| Compound | Symmetry | Method | Result |
|---|---|---|---|
| tetragonal Hf4MnZn3 | P4/mmm, No. 123 | DFT (r2SCAN) | occupation n_5d per Hf atom 3.4; hafnium 5d band centre (filled states only, Fermi level at zero) -2.01 eV; occupation n_3d per Mn atom 6.0; manganese 3d band centre (filled states only, Fermi level at zero) -1.38 eV; occupation n_3d per Zn atom 9.9; zinc 3d band centre (filled states only, Fermi level at zero) -7.36 eV |
| tetragonal La2Ir4BiSb3 | P-4m2, No. 115 | DFT (r2SCAN) | occupation n_5d per La atom 2.2; lanthanum 5d band centre (filled states only, Fermi level at zero) -2.56 eV; occupation n_4f per La atom 0.2; lanthanum 4f band centre (filled states only, Fermi level at zero) -1.82 eV; occupation n_5d per Ir atom 8.2; iridium 5d band centre (filled states only, Fermi level at zero) -2.85 eV |
| tetragonal Zr4GaSi | P4/mcc, No. 124 | DFT (r2SCAN) | occupation n_3p per Si atom 3.0; silicon 3p band centre (filled states only, Fermi level at zero) -2.76 eV |
| tetragonal La4IrZn3 | P4/mmm, No. 123 | DFT (r2SCAN) | occupation n_5d per La atom 2.5; lanthanum 5d band centre (filled states only, Fermi level at zero) -1.90 eV; occupation n_4f per La atom 0.2; lanthanum 4f band centre (filled states only, Fermi level at zero) -1.32 eV; occupation n_5d per Ir atom 8.1; iridium 5d band centre (filled states only, Fermi level at zero) -2.30 eV |
| tetragonal BaSrRu2Ge2 | P4mm, No. 99 | DFT (r2SCAN) | occupation n_5p per Ba atom 5.9; barium 5p band centre (filled states only, Fermi level at zero) -13.88 eV; occupation n_4d per Ru atom 7.7; ruthenium 4d band centre (filled states only, Fermi level at zero) -2.06 eV; occupation n_4s per Ge atom 1.5; germanium 4s band centre (filled states only, Fermi level at zero) -8.84 eV |
| cubic Fr2KCeF6 | Fm-3m, No. 225 | r2SCAN+U | occupation n_2p per F atom 5.6; F 2p-band center vs. VBM (occupied states) -5.36 eV |
| monoclinic Na2CeUSe4 | P2/m, No. 10 | r2SCAN+rVV10 | occupation n_5d per Ce atom 1.8; occupation n_4f per Ce atom 1.2; Ce 4f-band center vs. VBM (occupied states) -0.55 eV; occupation n_6d per U atom 2.0; occupation n_5f per U atom 3.2; U 5f-band center vs. VBM (occupied states) -0.30 eV |
| Ti5ZnAl2 | I4/mmm | DFT (r2SCAN) | occupation n_3d per Ti atom 3.0; titanium 3d band centre (filled states only, Fermi level at zero) -1.27 eV; occupation n_3d per Zn atom 9.9; zinc 3d band centre (filled states only, Fermi level at zero) -7.00 eV; occupation n_3p per Al atom 2.5; aluminum 3p band centre (filled states only, Fermi level at zero) -3.06 eV |